We ran r2SCAN with HSE06 band edges on a Zr dopant on a Hf site in monoclinic hafnium oxide (remark: a further charge may be stable) and found that its q_max (stable charge states) is 0.00 e.
When a Sb dopant on a Be site in wurtzite beryllium oxide (P6_3mc) is calculated with r2SCAN with HSE06 band edges, the q_max (stable charge states) is 3 e and the lowest stable defect charge state is -5 e.